Compound, System, Method, Remark, Result
reaction Mo((CH3)3CN)2(N(CH3)2)2* + H* → Mo((CH3)3CN)2(N(CH3)2)* + HN(CH3)2* on Si-terminated Mo3Si(110), -, RPBE//rev-vdW-DF2, this method puts whole depositions too far uphill, reaction energy for separately adsorbed reactants and products -1.48 eV
bare Cu(111), "reaction HfCp(NMe2)3 → C11H22HfN3* + H* (by C-H scission; HfCp(NMe2)3 = (cyclopentadienyl)tris(dimethylamido)hafnium) at a full inhibitor layer of 3-hexyne (bound by hexyne → C6H9* + ½ H2; 2.7 per nm²), 1.48 nm² cell", optB88-vdW//r2SCAN+rVV10, "not checked against measurements; a product has no bond to the surface, and might desorb; the inhibitors move aside, over an unknown barrier", energy of the adsorbed products relative to the separated reactants 0.51 eV
the reaction CH2CHCHCH* + O* → CH2CHCHC* + OH* on Rh(111), -, r2SCAN+rVV10//rev-vdW-DF2, not checked against measurements; the slab's lower magnetic state isn't used, reaction energy for separately adsorbed reactants and products 0.01 eV
a-SiO2 with an OH site density of 4.1 sites/nm², "reaction [C2H3O2]* + Hf(MeCp)2Me(OMe) → Me* + [C2H3O2]Hf(MeCp)2(OMe) (Hf(MeCp)2Me(OMe) = methoxo(methyl)bis(methylcyclopentadienyl)hafnium) at a full inhibitor layer of acetic acid (bound by AcOH + OH* → C2H3O2* + H2O; 3.4 per nm²), 1.45 nm² surface unit cell", rev-vdW-DF2//r2SCAN+rVV10, not checked against measurements; one patch of a glass that a learned potential made; the slab has a lower form, energy of the adsorbed products relative to the separated reactants -1.47 eV
CH3C(CH)CH3* dissociation to CH3C(C)CH3* + H* at the (110) surface of molybdenum, -, rev-vdW-DF2, not checked against measurements, reaction energy for separately adsorbed reactants and products -0.44 eV
reaction Ru(tmm)(CO)3* + O* → Ru(tmm)(CO)2* + CO2* on Ru(10-11), tmm: trimethylenemethane, optB88-vdW//rev-vdW-DF2, this method puts whole depositions too far uphill, reaction energy for separately adsorbed reactants and products 0.39 eV
surface reaction CH3CHC* → CH2CHC* + H* on the Si-terminated IrSi(011) surface (axes b < a < c), -, RPBE//rev-vdW-DF2, not checked against measurements, reaction energy for separately adsorbed reactants and products 0.13 eV
Zn2SiO4 glass, "reaction Zn-O + H2O → Zn-OH + H-O of one molecule with one Zn-O bond, cleavage of one 1.88 Å bond chosen for a low-lying transition state, between an attacked Zn bonded to 5 O and a leaving O bonded to 1 Si and 1 Zn with a bond angle of 145°", rev-vdW-DF2 on r2SCAN+rVV10 geometries, the same calculation in r2SCAN+rVV10 missed its lab check on reaction energies; a learned potential made the glass; other bonds change too; the search is unsure in glasses with a metal; the molecule falls apart with no barrier; includes a lasting rearrangement of the glass; includes a settling of the glass itself, reaction energy relative to the gas-phase molecule and the pristine glass (negative = exothermic) -1.20 eV
the reaction SiBr2Cl* → SiBr2* + Cl* on Si-terminated hexagonal MoSi2(10-11), -, RPBE//rev-vdW-DF2, not checked against measurements; the surface itself rearranges, reaction energy for separately adsorbed reactants and products -0.79 eV
a-ZrO₂, "reaction Zr-O + H2O → Zr-OH + H-O of one molecule with one Zr-O bond, one site chosen for a low-lying TS, d(Zr–O) = 1.99 Å, ∠Zr–O–Zr = 119°, 6 O on the attacked Zr, 2 Zr on the leaving O", PBE0-D3(BJ) on r2SCAN+rVV10 geometries, the same calculation in r2SCAN+rVV10 missed its lab check on reaction energies; a learned potential made the glass; other bonds change too; the search is unsure in glasses with a metal; the attacked bond doesn't fully break, reaction energy relative to the gas-phase molecule and the pristine glass (negative = exothermic) -0.52 eV
NH-terminated TiN(111) (a full NH monolayer on the sites of the next N layer), "reaction N-H* + Hf(NMe2)4 → N-Hf(NMe2)3* + HNMe2 (Hf(NMe2)4 = tetrakis(dimethylamido)hafnium), 0.93 nm² surface unit cell", optB88-vdW//r2SCAN+rVV10, not checked against measurements; includes a surface proton's move, energy of the separated products relative to the separated reactants -0.87 eV
"hydroxyl-terminated α-Al2O3(0001), 15.3 bridging OH per nm²", "reaction O-AlMe2* → O-Al(CH2)* + CH4 (hydrogen transfer between ligands; following O-H* + AlMe3 → O-AlMe2* + CH4; the grafted Al is bonded to one O and one OH of the surface), surface cell area 1.37 nm²", HSE06-D3(BJ)//r2SCAN+rVV10, not checked against measurements, reaction energy to the separated products 2.07 eV; reaction energy with products still adsorbed 1.86 eV; energy of desorption of the gaseous product 0.22 eV
otherwise hydrogen-terminated 4H-SiC(0001) surface with steps one bilayer high, "reaction SiH2(g) → SiH2* (addition to dangling bonds; the Si atom bridges the two sites) at two neighbouring atoms of a step's edge (bare C and bare C), surface cell area 2.62 nm²", HSE06-D3(BJ)//r2SCAN+rVV10, not checked against measurements; a structure isn't fully relaxed, reaction energy from separated reactants to product -4.46 eV
SiH2I* → SiH2* + I* step on ruthenium/silicon-terminated CsCl-type RuSi(110), -, RPBE//rev-vdW-DF2, not checked against measurements, reaction energy for separately adsorbed reactants and products -0.06 eV
hydrogenated a-SiCN containing 21 atom % H (Si46N32C26H28 supercell), "reaction Si-H + NH3 → Si-NH2 + H2 of one molecule with one Si-H bond, for a representative 1.47 Å bond between the Si under attack (bound to 1 H, 2 N, 1 C) and the leaving-group H (bound to 1 Si)", rev-vdW-DF2 on r2SCAN+rVV10 geometries, the same calculation in r2SCAN+rVV10 missed its lab check on reaction energies; the glass is a bond-switching model; this glass's gap and easiest reactions may be those of defects, "energy of reaction (referenced to the free gas and pristine glass, with the byproduct desorbed to the gas phase, negative when favorable) 0.06 eV"
dissociation of adsorbed Al(CH2CHCH2)Cl into adsorbed Al(CH2CHCH2) and Cl on the Al/Rh-terminated RhAl(110) surface, -, r2SCAN+rVV10//rev-vdW-DF2, this method puts whole depositions too far uphill, reaction energy for separately adsorbed reactants and products 0.43 eV